DFT-HSE06 run on CsTlF₂ [C2/m, no. 12] finished: calculated direct gap Eg,dir = 4.914 eV
DFT-r2SCAN run on Ca2Cu2PAs [P-6m2] finished: volume = 19 A^3/atom
r2SCAN-L run on LaCoAl [C2/m] (remark: doubtful: it includes the strain energy of another functional's geometry) finished: ΔEf = -0.4 eV/atom
r2SCAN+D3(BJ) run on CuSi₂P₃ [Cm, no. 8] finished: calculated gap between the highest occupied and lowest unoccupied levels = 0.000 eV
DFT (LDA) run on Cu₃AgZn₂Sn₂S₈ [P1, no. 1] (remark: doubtful: it includes the strain energy of another functional's geometry) finished: mixing energy relative to Cu₂ZnSnS₄ and Ag₂ZnSnS₄ in the Pmc21 structure = 3.151 meV/atom
SevenNet-0 (machine-learned potential) run on Sr₂LaAg₆ [P6/mmm, no. 191] finished: volume = 26 A^3/atom
SOGGA run on Ca2CrNbO6 [P21/c] (remark: not the ground state) finished: maximum site-projected spin moment = 2.667 μ_B
vdW-DF run on La5Cu4Zn [P4/mmm], (101) surface, 10.6 Å film (remark: doubtful: it includes the strain energy of another functional's geometry) finished: surface energy γ = 1.3 J m⁻²
DFT-HSE06 run on Cu2GeO3 [Cc], (010) surface, 5.3 Å film finished: ionization potential = 6.5 eV
DFT-HSE06 run on NbFe4B2, (100) film, about 8 Å thick (on the ordered crystal's own axes), with Co for the outermost Fe finished: net spin moment = 1.2 μ_B/atom
SevenNet-0 (machine-learned potential) run on Ge₂TiSiO₈ [Pmmm, no. 47] finished: volume = 10 A^3/atom
DFT-PBEsol run on ordered Mg₀.₂₅Hg₀.₂₅Zn₀.₅Se [I-42m, no. 121], Cu dopant on a Zn site, 1-in-8 replacement finished: substitution energy = 1.6 eV
DFT-r2SCAN run on Ru4NiSi5 [C2/m] finished: ΔEf = -0.5 eV/atom
MACE-MPA-0 (machine-learned potential) run on Rh₄CoNi₅ [C2/m, no. 12], (100) surface plane, 19.1 Å thick finished: surface energy γ = 2.3 J m⁻²
DFT-HSE06 run on Ga₅NAs₄ [Imm2, no. 44], (100) surface plane, 3.8 Å thick finished: calculated direct gap Eg,dir = 2.709 eV
r2SCAN+rVV10 run on 1T-titanium disulphide, Na dopant on a Ti site, 1-in-9 replacement finished: substitution energy = 5.6 eV
HSEsol+SOC run on cadmium difluoride [P4₂/mnm, no. 136], (110) surface plane, 18.1 Å thick finished: E_vac − E_CBM = 5.1 eV; vs lab value: CdF2 (fluorite, Fm-3m): electron affinity = 4 eV (single crystal, photoemission yield)
r2SCAN+SOC run on CuSnSb [F-43m, no. 216], (110) surface plane, 4.6 Å thick finished: electron work function = 4.5 eV
optB88-vdW run on PtPdTeSe₃ [Pc, no. 7], neutral vacancy on the Se sublattice (site 1 of 3), 24-site supercell finished: near-Fermi-level density of states (DOS, window half-width ≈ 0.4 eV) = 0.405 states/eV per atom
r2SCAN+D3(BJ) run on Ag₂SiS₃ [P2₁/c, no. 14], Pt dopant on an Ag site (4-fold site), doped with 6.25% platinum finished: net spin magnetisation per cell = 1 μ_B, maximum site-projected spin moment = 0.422 μ_B
DFT (LDA) run on Mo₂Cr [P-3m1, no. 164], (0001) surface plane, 13.2 Å thick finished: electron work function = 4.2 eV
DFT-r2SCAN run on CoPdNi3 [R3m] finished: ΔEf = 0.1 eV/atom
r2SCAN+rVV10 run on AgCu₁₅Al₄ [P4/mmm, no. 123], Ge dopant on an Al site (site 2 of 2), doped with 25% germanium finished: near-Fermi-level density of states (DOS, window half-width ≈ 0.4 eV) = 0.281 states/eV per atom
DFT-r2SCAN run on Cd3Zn2Te5 [Cm], (010) surface, 8.9 Å film finished: ionization potential = 5.5 eV